Within r2SCAN, an O atom (bonded to 2 In and 2 Zn; 3.58 Å from the defect) at an O vacancy holding two H (charge +2; as one H on metal and a hydroxyl; the missing O was bonded to 1 In, 1 Ga and 1 Zn; nearest metals Ga at 1.6 Å, Zn at 2.0 Å, Zn at 3.0 Å, In at 3.0 Å and In at 3.6 Å) in amorphous InGaZnO4 with a low mass density of 5.24 g cm⁻³ (remark: such values missed their lab check; a learned potential made the glass; the sign means little, as η is near 1) is found to have an oxygen-17 quadrupolar coupling C_Q of 2.84 MHz and an EFG tensor asymmetry of 0.93.